Calculated properties

PbF2 [P4/nmm] / hybrid DFT (HSE06) / calculated minimum direct energy gap 5.42 eV / mass per unit volume 8.52 g/cm3 / ΔE vs. competing phases 55 meV/atom [measured: PbF2 (CaF2 type, Fm-3m): band gap 5.0 eV (approximate); PbF2 (phase not stated): density 8.24 g/cm³ (298 K)]
BiInS2 [P21/m] / r2SCAN+rVV10 / volume 26 A^3/atom
Fe2IrTcO8 [P2, no. 3] / DFT (r2SCAN) / highest magnetic moment on any atom 3.68 μB / μ_0M_s 0.00 T / absolute value of the spin polarization at EF 99 % / lowest energy among non-FM spin configurations, referenced to FM -68 meV per magnetic atom
NdMg2Cd [Fm-3m, no. 225] / DFT (r2SCAN) / G-modulus 29.8 GPa / elastic modulus (E) 74 GPa
RbSc2SbSe5 [P21/m, no. 11] / r2SCAN+rVV10 / total magnetic moment per atom 0.0 μB/atom
NaReN2 [P-6m2] / DFT (r2SCAN) / mass per unit volume 9.39 g/cm3 / cohesion energy 5.03 eV per atom
YbIn2Se4 [Cccm, no. 66] / r2SCAN+rVV10 / total magnetic moment per atom 0.0 μB/atom
LiVO3 [Cmce, no. 64] / r2SCAN+rVV10 / G-modulus 21 GPa / elastic modulus (E) 57 GPa
NaY5S8 [I-4, no. 82] / DFT (r2SCAN) / calculated E_gap 2.5 eV
GdHg [Pm-3m] / DFT (r2SCAN) / G-modulus 25 GPa / elastic modulus (E) 67 GPa
Tl2PtI6 [P4/mnc] / r2SCAN+rVV10 / mass per unit volume 7.02 g/cm3 / ΔE vs. competing phases -37 meV/atom / cohesion energy 2.62 eV per atom
RhPtSi [Pnma], no spin / DFT (r2SCAN) / ΔHf -0.7 eV per atom
NaSbSe2 [Cc, no. 9] / r2SCAN+rVV10 / mass per unit volume 4.62 g/cm3 / ΔE vs. competing phases 16 meV/atom / cohesion energy 3.07 eV per atom [measured: NaSbSe2 (β, NaCl type, high-temperature modification, Fm-3m): density 4.73 g/cm³ (X-ray density)]
CaLa4Sb4Te [I4/mmm, no. 139] / DFT (r2SCAN) / mass per unit volume 5.75 g/cm3 / ΔE vs. competing phases 16 meV/atom / cohesion energy 4.62 eV per atom / electronic DOS g(EF) 0.023 per eV per atom
ScW(BO3)2 [R-3, no. 148] / DFT (r2SCAN) / mass per unit volume 5.72 g/cm3 / ΔE vs. competing phases 173 meV/atom / cohesion energy 6.72 eV per atom
Ti7In2B10 [P-6m2] / DFT (PBE) / ΔHf -0.9 eV per atom
Li6CuO2(O2)4 [Cm, no. 8] / DFT (PBE) / volume 9 A^3/atom
ThRuP [P63/mmc, no. 194] / r2SCAN+rVV10 / ΔHf -1.1 eV per atom
ReCo [Pmma, no. 51] / DFT (r2SCAN) / volume 12 A^3/atom
K2NiPdF6 [P4/mmm] / r2SCAN+U / calculated E_gap 1.8 eV
PbGe2O6 [P-31m] / DFT (PBEsol) / volume 11 A^3/atom
Na2Fe(O2)(PO4) [P-1] / r2SCAN+U / volume 11 A^3/atom
Sr3ZnSb2O9 [P-3m1, no. 164] / r2SCANh / volume 13 A^3/atom
MgMn4ZnAs4 [I-42m, no. 121] / DFT (r2SCAN) / volume 21 A^3/atom